Calculated properties

reaction 2 WOCl4(g) → W(s) + WO2Cl2(g) + 3 Cl2(g) | r2SCAN+rVV10//rev-vdW-DF2 (remark: this method missed its lab check, putting depositions too far uphill) | electronic energy of reaction 7.63 eV | reaction free energy ΔG(T = 200 °C, p_i = 1 bar for each gas) 6.26 eV | reaction free energy ΔG(T = 300 °C, p_i = 1 bar for each gas) 5.99 eV | reaction free energy ΔG(T = 400 °C, p_i = 1 bar for each gas) 5.73 eV